Computed values

Within r2SCAN+rVV10, a Cl atom (in Cl3Si; bonded to Si, and to La of the surface; one of 3 alike) of reacted SiCl4 (split into Cl3Si (on La and O) and Cl (on La)) on bare h-La₂O₃(0001) (surface coverage 0.83 nm⁻²) (remark: other products may be lower) is found to have a bond length Cl-Si of 2.04 Å, a bond length Cl-La (to the surface) of 3.47 Å and a height above the adsorbate-free surface's top heavy atom of 2.8 Å.
Within r2SCAN+rVV10, a Cl atom (in Cl2Si; bonded to Si; one of 2 alike) of reacted Si2Cl6 (split into Cl3Si (on Pt), Cl2Si (on Pt) and Cl (on Pt)) on bare Pt(111) (coverage 0.94 per nm²) (remark: other products may be lower) is found to have a bond length Cl-Si of 2.04 Å and a height above the adsorbate-free surface's top heavy atom of 3.5 Å.
A Cl atom (in Cl2HSi; bonded to Si; one of 2 alike) of reacted SiHCl3 (split into Cl2HSi (on P) and Cl (on In)) on clean (110) surface of InP (surface coverage 0.68 nm⁻²) was studied in r2SCAN+rVV10 (remark: other products may be lower), where its bond length Cl-Si equals 2.07 Å and its height above the adsorbate-free surface's top heavy atom equals 1.6 Å.